Calculated properties

Compound  Space group  Case  measured  Method  HSE06 frequency of the strongest IR mode between 50 and 250 cm⁻¹ [cm⁻¹]  HSE06 infrared intensity of the strongest line in the 50–250 cm⁻¹ range [km/mol per formula unit]  HSE06 integrated infrared intensity per unit volume over the 50–250 cm⁻¹ region [km/mol per Å³]  HSE06 intensity of the strongest IR-active mode in the 50–250 cm⁻¹ region, normalized to the summed IR intensity of the entire spectrum [%]  Maximum phonon frequency ω_max at Γ (HSE06, no NAC) [cm⁻¹]
beta′-MoO3  P21/c  window: 50 250  MoO3 (Pnma): highest zone-centre phonon 996 cm⁻¹ (298 K, b_u Mo-O1 stretch, infrared spectroscopy)  HSE  87  3132  56.39  36  1080